Computed values

crystal & space group & case & theory & volume [Å³ per atom] \\
\hline
RuNiAl2 & P4/mmm & +2% biaxial strain in the (110) plane & PBEsol & 12.9 \\